Calculated properties

HfCoZn2 (Pmmn, no. 59) | r2SCAN meta-GGA | stiffness matrix element C11 230 GPa | stiffness matrix element C12 79.6 GPa | stiffness matrix element C13 117 GPa | stiffness matrix element C22 195 GPa | stiffness matrix element C23 107 GPa | stiffness matrix element C33 140 GPa
Ta3W2Ru (P4/mmm, no. 123) | r2SCAN meta-GGA | stiffness matrix element C11 421 GPa | stiffness matrix element C12 206 GPa | stiffness matrix element C13 172 GPa | stiffness matrix element C33 442 GPa | stiffness matrix element C44 86.0 GPa | stiffness matrix element C66 95.0 GPa
C14H9Cu2N5S2 (P-1) | r²SCAN+rVV10 | stiffness matrix element C44 9.3 GPa | stiffness matrix element C55 10.8 GPa | stiffness matrix element C66 14.2 GPa | stiffness matrix element C14 -2.7 GPa | stiffness matrix element C15 -10.0 GPa | stiffness matrix element C16 5.4 GPa
LaCoC2 (Cc, no. 9) | r2SCAN meta-GGA | stiffness matrix element C46 5.2 GPa
Y3RhIr2InSn2 (Amm2) | r2SCAN meta-GGA | stiffness matrix element C44 36.3 GPa | stiffness matrix element C55 60.5 GPa | stiffness matrix element C66 59.8 GPa
LaNiN3 (C2/m, no. 12) | r2SCAN meta-GGA | stiffness matrix element C46 -0.9 GPa
HfGaGe (Cmcm) | r2SCAN meta-GGA | stiffness matrix element C11 212 GPa | stiffness matrix element C12 65.4 GPa | stiffness matrix element C13 117 GPa | stiffness matrix element C22 171 GPa | stiffness matrix element C23 60.2 GPa | stiffness matrix element C33 221 GPa
Y4Se7S (P1, no. 1) | r2SCAN meta-GGA | stiffness matrix element C44 32.1 GPa | stiffness matrix element C55 36.1 GPa | stiffness matrix element C66 65.2 GPa | stiffness matrix element C14 2.1 GPa | stiffness matrix element C15 0.6 GPa | stiffness matrix element C16 -1.1 GPa
YFeCrO5 (P21/c, no. 14) | r²SCAN+U | stiffness matrix element C44 77.1 GPa | stiffness matrix element C55 81.9 GPa | stiffness matrix element C66 83.2 GPa | stiffness matrix element C15 0.7 GPa | stiffness matrix element C25 -4.1 GPa | stiffness matrix element C35 5.6 GPa
Er2Al3Si2 (C2/m) | r2SCAN meta-GGA | stiffness matrix element C11 202 GPa | stiffness matrix element C12 54.9 GPa | stiffness matrix element C13 32.0 GPa | stiffness matrix element C22 179 GPa | stiffness matrix element C23 68.3 GPa | stiffness matrix element C33 177 GPa
Cd2SnSiP4 (I-4, no. 82) | r2SCAN meta-GGA | stiffness matrix element C16 0.8 GPa
C15H10N4 (P-1, no. 2) | r²SCAN+rVV10 | stiffness matrix element C44 2.3 GPa | stiffness matrix element C55 6.1 GPa | stiffness matrix element C66 2.1 GPa | stiffness matrix element C14 0.7 GPa | stiffness matrix element C15 -0.5 GPa | stiffness matrix element C16 -0.4 GPa